Calculated properties

Zr2NbVO8F2 (space group Cm)
functional: DFT-r2SCAN
remark: doubtful
electron effective mass m*: 1.92 m0

Hf2S4Se6Sn3 (space group P3m1, no. 156), +1.5% (0001) biaxial strain, out-of-plane dimension fixed
functional: DFT (LDA)
electron effective mass m*: 0.47 m0

CdHg2MgTe4 (space group Pmm2, no. 25)
functional: SCAN+rVV10
electron effective mass m*: 0.04 m0

I4Li2Sn (space group P-1, no. 2), ordered P-1 structure
functional: DFT-PBEsol
electron effective mass m*: 0.48 m0

I2KTl (space group R-3m, no. 166), pressure: 2 GPa
functional: DFT-PBEsol
electron effective mass m*: 0.35 m0

Cs2Pb2STe2 (space group C2/m, no. 12)
functional: DFT-r2SCAN
electron effective mass m*: 0.64 m0

Cd4Ge3N8Si (space group P-4, no. 81)
functional: DFT-PBEsol
electron effective mass m*: 0.16 m0

corundum-type Mg4Ta2O9 (space group P-3c1)
functional: DFT-r2SCAN
electron effective mass m*: 1.27 m0

MgGa2SnN4 (space group Pmm2)
functional: WC
electron effective mass m*: 0.09 m0

CaNiO3 (space group P63mc)
functional: DFT-PBEsol
electron effective mass m*: 2.07 m0

Ba2CuFO2 (space group R-3m, no. 166)
functional: r²SCAN+rVV10
electron effective mass m*: 1.10 m0

BiBrPo (space group P3m1, no. 156)
functional: r²SCAN+D3(BJ)
electron effective mass m*: 0.14 m0

Na2SeO4 (space group Cmcm), +1.5% uniaxial strain along [010], other dimensions held
functional: DFT-r2SCAN
electron effective mass m*: 0.56 m0

C18H16O4S2 (space group P2_1/c, no. 14)
functional: r²SCAN+D3(BJ)
remark: doubtful
electron effective mass m*: 8.13 m0

Mg2Mn2S3Se (space group R3m, no. 160), same cell size and shape as Mg2Cd2S3Se
functional: DFT-r2SCAN
electron effective mass m*: 0.20 m0

tetragonal BiOI (space group P4/nmm)
functional: r²SCAN+D3(BJ)
electron effective mass m*: 0.29 m0